First-principles data

We ran r²SCAN on hexagonal ordered Ta₀.₅Nb₀.₅Si₂ (No. 181) and found that its shear modulus G is 155 GPa and its elastic modulus (E) is 366 GPa.

In experiments on TeO2 (P41212), the Young's modulus is 45 GPa. In experiments on TeO2 (paratellurite, P41212), the shear modulus is 20.4 GPa (298 K, isotropic average). We ran r²SCAN on gamma-TeO2 (P212121) and found that its shear modulus G is 29 GPa and its elastic modulus (E) is 65 GPa.

When orthorhombic Na₂MgCl₄ (No. 74) is calculated with r²SCAN+rVV10, the shear modulus G is 6 GPa and the elastic modulus (E) is 18 GPa.

When tetragonal Ba₂La₈Al₂Bi₂O₃ (No. 139) is calculated with r²SCAN, the shear modulus G is 30 GPa and the elastic modulus (E) is 75 GPa.

When monoclinic Mg₃Si₄O₁₀(O₂) (No. 9) is calculated with r²SCAN+rVV10, the shear modulus G is 31 GPa and the elastic modulus (E) is 82 GPa.

When monoclinic LaLuSiO₅ (No. 14) is calculated with r²SCAN, the shear modulus G is 52 GPa and the elastic modulus (E) is 133 GPa.

We ran r²SCAN on TiP-type HfAs (P63/mmc) and found that its shear modulus G is 72 GPa and its elastic modulus (E) is 184 GPa.

We ran r²SCAN on cubic LiCdAl₃P₄ (No. 215) and found that its shear modulus G is 45 GPa and its elastic modulus (E) is 113 GPa.

Experimentally, CuInTe2 (I-42d) has a Young's modulus of 64 GPa (chalcopyrite, ultrasound). When chalcopyrite copper indium ditelluride is calculated with r²SCAN+rVV10, the shear modulus G is 22 GPa and the elastic modulus (E) is 57 GPa.

When rhombohedral TlBa₂F₇ (No. 148) is calculated with r²SCAN, the shear modulus G is 26 GPa and the elastic modulus (E) is 70 GPa.

When trigonal Li₈Ga₂As₂S₃ (No. 164) is calculated with r²SCAN, the shear modulus G is 37 GPa and the elastic modulus (E) is 87 GPa.

When orthorhombic NaLi₂Ga₂O₃(BO₃) (No. 36) is calculated with r²SCAN+rVV10, the shear modulus G is 33 GPa and the elastic modulus (E) is 89 GPa.

When orthorhombic Ac₂Co (No. 62) is calculated with r²SCAN, the shear modulus G is 14 GPa and the elastic modulus (E) is 37 GPa.

We ran r²SCAN on U2Zr7C5N4 (Immm) and found that its shear modulus G is 147 GPa and its elastic modulus (E) is 364 GPa.

When triclinic Tl₄Al₂SiTe₂S₅ (No. 2) is calculated with r²SCAN+rVV10, the shear modulus G is 6 GPa and the elastic modulus (E) is 16 GPa.

We ran r²SCAN on monoclinic GaZrF₇ (No. 4) and found that its shear modulus G is 58 GPa and its elastic modulus (E) is 137 GPa.

When tetragonal V₃Tc₂ (No. 139) is calculated with r²SCAN, the shear modulus G is 125 GPa and the elastic modulus (E) is 323 GPa.

When cubic PtBe (No. 198) is calculated with r²SCAN, the shear modulus G is 74 GPa and the elastic modulus (E) is 198 GPa.

When K2MgPd3S2 (P-3m1) is calculated with r²SCAN, the shear modulus G is 15 GPa and the elastic modulus (E) is 39 GPa.

When orthorhombic Zn₅In₄As₄Te₅ (No. 36) is calculated with r²SCAN+rVV10, the shear modulus G is 26 GPa and the elastic modulus (E) is 67 GPa.

We ran r²SCAN on monoclinic FeCoAs₄ (No. 10) and found that its shear modulus G is 109 GPa and its elastic modulus (E) is 258 GPa.

When orthorhombic MgAl₂Sb₂Te (No. 44) is calculated with r²SCAN+rVV10, the shear modulus G is 23 GPa and the elastic modulus (E) is 60 GPa.

We ran r²SCAN+U on trigonal LiGdMg₂Mo₆O₁₆ (No. 156) and found that its shear modulus G is 46 GPa and its elastic modulus (E) is 123 GPa.

We ran r²SCAN on orthorhombic Ba₂ZnSF₄ (No. 38) and found that its shear modulus G is 25 GPa and its elastic modulus (E) is 67 GPa.

When cubic Sr₇Pd₅Pt₁₂ (No. 215) is calculated with r²SCAN, the shear modulus G is 49 GPa and the elastic modulus (E) is 130 GPa.

When tetragonal GaTi₈N₄ (No. 87) is calculated with r²SCAN, the shear modulus G is 74 GPa and the elastic modulus (E) is 196 GPa.

When monoclinic KNi₃SbO₆ (No. 12) is calculated with r²SCAN+U, the shear modulus G is 57 GPa and the elastic modulus (E) is 147 GPa.

We ran r²SCAN on tetragonal digallium trisulfide (No. 82) and found that its shear modulus G is 25 GPa and its elastic modulus (E) is 63 GPa.

We ran r²SCAN on trigonal cadmium hydroxide bromide (No. 164) and found that its shear modulus G is 11 GPa and its elastic modulus (E) is 28 GPa.

When cubic Si₉P₄S₁₂ (No. 217) is calculated with r²SCAN, the shear modulus G is 15 GPa and the elastic modulus (E) is 39 GPa.

When monoclinic Sr₂Si₃O₈ (No. 4) is calculated with r²SCAN, the shear modulus G is 35 GPa and the elastic modulus (E) is 88 GPa.

When cubic CaNiH₃ (No. 221) is calculated with r²SCAN, the shear modulus G is 60 GPa and the elastic modulus (E) is 151 GPa.